Simulation summary

Formula; Space group; System; experiment; Method; Calculated electronic band gap [eV]
Al4NAs3; Amm2; -; -; mBEEF; 0.00
monoclinic CaThI₂Br₄; C2; -; -; DD-r2SCANH+SOC; 5.23
InN; F-43m; +1.2% uniaxial strain along [111]; unstrained InN (zincblende, F-43m): band gap 0.61 eV (direct); HSE06; 0.44
CdZn3Se2Te2; Pm; -1.2% biaxial strain in the (010) plane; -; DD-r2SCANH; 1.84